Simulation summary

[PBEsol] hydroxylated α-cristobalite SiO2(101) (single silanols, 4.9 OH/nm²), band of the Hf-O stretch of OH bonded to Hf (mixed with the motion of the slab's own bonds; the highest in wavenumber of 3 such; one mode per cell) at the reacting site before the step Hf-O-H* + HfCl4 → Hf-O-HfCl3* + HCl (earlier: HfCl4 binds at O-H and loses Cl as HCl, then H2O replaces the grafted group's Cl with OH, releasing HCl (three times)), simulation cell of 1.6 nm² (remark: not checked against measurements; less sure, as it couples to atoms that were held): absolute IR intensity A per cell (E-field perpendicular to the surface) = 79 km/mol
[rev-vdW-DF2] clean Si(001)-2×1, band of the rock of PH2 bonded to Si (one mode per cell) at the reacting site after the step PH3(g) → PH2* + H* (at the two atoms of one dimer (bare Si and bare Si)), 2.4 nm² cell (remark: not checked against measurements; the product may have lower forms): absolute IR intensity A per cell (E-field perpendicular to the surface) = 2.4 km/mol